Calculated properties

Calculations on the etch step (*NH)SiF2(CH3) + HF(g) + NH3(g) → *NH2 + NH3(g) + SiF3(CH3)(g) (HF breaking the last Si-N back bond, with NH3 as the proton's relay) on α-cristobalite SiO2(101) with 4.9 single silanols per nm² (1.63 nm² cell) with HSE06-D3(BJ)//r²SCAN+rVV10 with a CCSD(T) cluster correction (remark: r2SCAN+rVV10 missed its lab check on barriers; a lower path may exist) yield an E(TS) − E(separated reactants) of -0.92 eV and a backward barrier from a reaction intermediate of 0.28 eV. Calculations on the reaction Si-H + NH3 → Si-NH2 + H2 of one molecule with one Si-H bond in hydrogenated a-Si containing 10 atomic percent hydrogen (represented by H12Si108) (search over bonds of this kind, lowest result) with r²SCAN on r²SCAN+rVV10 geometries (remark: barely checked against measurements; a learned potential made the glass; some cells of the glass have a lower form; probably about 0.2 eV too low, to judge by coupled cluster on molecules) yield a TS energy (relative to the isolated molecule and bare glass) of 0.98 eV. With RPBE//r²SCAN+rVV10, we obtain for the etch step (*Ge)(*Si)(*SiCl)SiCl + Cl(g) → (*Si)(*SiCl)SiCl2 + *Ge• (Cl• breaking the Si-Ge back bond, from the Si side; Ge in place of one of the site's Si neighbours) on dimer-reconstructed Si(100)-(2×1) surface with each dimer atom capped by one Cl (1.18 nm² surface cell) (remark: r2SCAN+rVV10 missed its lab check on barriers; its electronic state is in doubt; other bonds change too; semilocal DFT tends to lower or remove radicals' barriers; the etchant has already bound at the start; the path was followed in a higher electronic state; the saddle may be that of another motion; without the halogen atom's spin-orbit coupling) an energy of the transition state relative to the isolated reactants of 0.19 eV. With r²SCAN on r²SCAN+rVV10 geometries, we obtain for the reaction Na-O + NH3 → Na-NH2 + H-O of one molecule with one Na-O bond in amorphous phase of Na2Si2O5 (search over bonds of this kind, lowest result) (remark: barely checked against measurements; a learned potential made the glass; probably about 0.2 eV too low, to judge by coupled cluster on molecules; the search is unsure in glasses with a metal; includes a lasting rearrangement of the glass) a TS energy (relative to the isolated molecule and bare glass) of 0.57 eV. With PBE0-D3(BJ) on r²SCAN+rVV10 geometries, we obtain for the reaction Ga-O + NH3 → Ga-NH2 + H-O of one molecule with one Ga-O bond in amorphous InGaZnO4 (mean over 3 typical bonds) (remark: barely checked against measurements; a learned potential made the glass; probably about 0.2 eV too low, to judge by coupled cluster on molecules; the search is unsure in glasses with a metal; at some sites the attacked bond doesn't fully break; at some sites it includes a lasting rearrangement of the glass) a TS energy (relative to the isolated molecule and bare glass) of 2.22 eV. With PBE0-D3(BJ) on r²SCAN+rVV10 geometries, we obtain for the reaction Si-C + HBr → Si-Br + H-C of one molecule with one Si-C bond in hydrogenated amorphous silicon carbide (SiC:H) with 42% H (modelled as Si40C44H60) (lowest found in a search over such bonds) (remark: barely checked against measurements; the glass is a bond-switching model; probably about 0.2 eV too low, to judge by coupled cluster on molecules) a TS energy (relative to the isolated molecule and bare glass) of 0.37 eV. Calculations on the reaction Si-O + HBr → Si-Br + H-O of one molecule with one Si-O bond in amorphous phase of MgSiO3 (search over bonds of this kind, lowest result) with r²SCAN on r²SCAN+rVV10 geometries (remark: barely checked against measurements; a learned potential made the glass; probably about 0.2 eV too low, to judge by coupled cluster on molecules; the search is unsure in glasses with a metal; the molecule may have easier ways to react; a higher saddle may lie on the way) yield a TS energy (relative to the isolated molecule and bare glass) of 1.46 eV. With r²SCAN+rVV10, we obtain for the ligand transfer F* + SiCl3(CH3) → Cl* + SiFCl2(CH3), which hands Cl to a top In atom (originally bonded to 3 O and 3 F) on fluorinated bixbyite In2O3(111), F areal density 3.4 × 10¹⁴ cm⁻² (1.78 nm² surface cell) (remark: this method missed its lab check on barriers) an energy of the transition state relative to the isolated reactants of 0.27 eV and a reverse reaction barrier with the products still adsorbed of 1.83 eV. Calculations on the reaction Ge-O + HBr → Ge-Br + H-O of one molecule with one Ge-O bond in amorphous phase of GeO2 (attack on Ge bonded to 4 O, cleaving one typical 1.74 Å bond to O that bridges 2 Ge at 127°) with r²SCAN on r²SCAN+rVV10 geometries (remark: barely checked against measurements; a learned potential made the glass; probably about 0.2 eV too low, to judge by coupled cluster on molecules; the attacked bond doesn't fully break; a higher saddle may lie on the way) yield a TS energy (relative to the isolated molecule and bare glass) of 0.96 eV and an energy barrier relative to the most stable pre-reaction complex at the bond of 1.18 eV. Calculations on the reaction Si-O + CH3OH → Si-OCH3 + H-O of one molecule with one Si-O bond in amorphous SiO2 with one OH group to six Si (modelled as Si36O75H6) (at one 1.63 Å bond picked for a low transition state, with the attacked Si bonded to 4 O, and the leaving O to 2 Si at an angle of 136° to the bond) with PBE0-D3(BJ) on r²SCAN+rVV10 geometries (remark: barely checked against measurements; the glass is a bond-switching model; probably about 0.2 eV too low, to judge by coupled cluster on molecules) yield a TS energy (relative to the isolated molecule and bare glass) of 0.45 eV. Calculations on the reaction Si-O + H2 → Si-H + H-O of one molecule with one Si-O bond in amorphous Si4O5N2 (lowest found in a search over such bonds) with PBE0-D3(BJ) on r²SCAN+rVV10 geometries (remark: barely checked against measurements; a learned potential made the glass; probably about 0.2 eV too low, to judge by coupled cluster on molecules) yield a TS energy (relative to the isolated molecule and bare glass) of 1.28 eV. Calculations on the reaction Si-N + HCl → Si-Cl + H-N of one molecule with one Si-N bond in Si-rich hydrogenated amorphous silicon nitride (a-SiN:H, 13 at.% H, Si52N56H16 supercell) (one Si–N bond (1.78 Å) chosen for a low-lying TS, with 3 N and 1 Si around the attacked Si and 3 Si around the leaving N, whose other bonds lie at 103° and 113° to it) with r²SCAN+rVV10 (remark: barely checked against measurements; the glass is a bond-switching model; probably about 0.2 eV too low, to judge by coupled cluster on molecules; the attacked bond doesn't fully break) yield a TS energy (relative to the isolated molecule and bare glass) of -0.28 eV and an energy barrier relative to the most stable pre-reaction complex at the bond of 0.15 eV. With PBE0-D3(BJ) on r²SCAN+rVV10 geometries, we obtain for the reaction Se-Se + HCl → Se-Cl + H-Se of one molecule with one Se-Se bond in amorphous phase of GeSe2 (at one 2.44 Å bond picked as typical, with the attacked Se bonded to 1 Ge and 1 Se, and the leaving Se to 1 Ge and 1 Se at an angle of 93° to the bond) (remark: barely checked against measurements; a learned potential made the glass; other bonds change too; probably about 0.2 eV too low, to judge by coupled cluster on molecules; the gap nearly closes, so one determinant may be unreliable) a TS energy (relative to the isolated molecule and bare glass) of 1.90 eV and an energy barrier relative to the most stable pre-reaction complex at the bond of 2.38 eV. Calculations on the etch step (*N)3SiF + HF(g) + HF(g) → (*N)2SiF2 + *NH + HF(g) (HF breaking the Si-N back bond, with a second HF as the proton's relay) on a-Si3N4 surface model with 4.3 NH2 sites and 4.3 NH sites per nm² (at the Si atom initially bonded to one F (1.61 Å) and three N (1.74, 1.74, 1.75 Å), 1.74 Å bond cleaved, 1.16 nm² surface cell) with HSE06-D3(BJ)//r²SCAN+rVV10 (remark: r2SCAN+rVV10 missed its lab check on barriers; a barrierless path may exist; a higher saddle may lie on the way; a lower path may exist; its edge-sharing tetrahedra may be unusually reactive; one patch of a glass that a learned potential made; one site of one small amorphous model; the surface is metastable, as it has a lower form) yield an E(TS) − E(separated reactants) of 0.63 eV and an E(TS) − E(adsorbed products) of 2.08 eV. Calculations on the reaction Ge-S + H2S → Ge-SH + H-S of one molecule with one Ge-S bond in amorphous phase of GeS2 (mean of representative bonds, n = 3) with PBE0-D3(BJ) on r²SCAN+rVV10 geometries (remark: barely checked against measurements; a learned potential made the glass; probably about 0.2 eV too low, to judge by coupled cluster on molecules) yield a TS energy (relative to the isolated molecule and bare glass) of 1.18 eV and an energy barrier relative to the most stable pre-reaction complex at the bond of 1.07 eV. With r²SCAN on r²SCAN+rVV10 geometries, we obtain for the reaction Si-F + H2S → Si-SH + HF of one molecule with one Si-F bond in amorphous Si36F8O68 representing fluorosilicate glass (SiOF) with 7 at.% F (for one representative 1.58 Å bond, attacked Si with Si–F 1.58 Å and Si–O 1.61, 1.61 and 1.61 Å, leaving F bonded to 1 Si) (remark: barely checked against measurements; the glass is a bond-switching model; probably about 0.2 eV too low, to judge by coupled cluster on molecules) a TS energy (relative to the isolated molecule and bare glass) of 2.11 eV and an energy barrier relative to the most stable pre-reaction complex at the bond of 1.04 eV.